DFT results

With DFT-r2SCAN, we obtain for the Al5NiCo2Ir2 (110) surface [P2/m] (t_film = 5.3 Å) a specific surface energy of 2.73 J/m².
Calculations on the O(i)^× defect in Cu3PdLa2As4 [P-4m2] (30-atom host supercell) with DFT-r2SCAN yield a largest host-atom relaxation distance of 0.587 angstrom.
With HSE06@PBE, we obtain for GaAl5As6 [Pmm2] a theoretical max. energy gap near EF of 2.065 eV and a theoretical occupied-unoccupied gap of 2.065 eV.
With PET-OMat-S (machine-learned potential), we obtain for Ni4PtCo4 [I4/mmm] (remark: without LO-TO splitting) a top zone-centre optical mode of 286 cm⁻¹.
With SCAN+rVV10, we obtain for Hg2Cd4Mg2AsTe7 [P1] (dopants close together) (remark: doubtful: it includes the strain energy of another functional's geometry) an E(pair) − E(isolated defects) of -0.026 eV.
Calculations on a neutral gold-on-tellurium antisite (next to 1 Au) in monoclinic BaLaAuTe3 [P21/m] (relative to the pure elements, supercell of 24 atoms) with DFT-PBEsol yield an E_form of 2.23 eV.
Calculations on BSF [Amm2] with rVV10 yield a theoretical max. energy gap near EF of 2.475 eV and a theoretical occupied-unoccupied gap of 2.475 eV.
With DFT-HSE06, we obtain for In2Pd7Ba3 [C2/m] a theoretical band gap Eg of 0.00 eV.
With DFT-PBEsol, we obtain for a neutral Pt vacancy in ZrPtIn [F-43m] (24-atom cell) a density of states N(E) averaged over approximately EF ± 0.4 eV of 1.074 states/eV per atom.
With PET-OMat-S (machine-learned potential), we obtain for RhPd3Cr12 [Fm-3] a ΔHf of 0.19 eV/atom.
Calculations on the Ti(Co) defect in Heusler GaMnCo2 [Fm-3m] (1-in-16 replacement) with DFT-r2SCAN yield a density of states N(E) averaged over approximately EF ± 0.4 eV of 0.715 states/eV per atom, a spin polarization near the Fermi level of 1.71 %, a total magnetization of the cell of 36.54 Bohr magnetons and a largest local spin magnetic moment μ_spin of 3.116 Bohr magnetons.
With WC, we obtain for the Ga2Pd2La (100) surface [P4/nmm] (t_film = 8.8 Å) (remark: doubtful: it includes the strain energy of another functional's geometry) a specific surface energy of 1.27 J/m².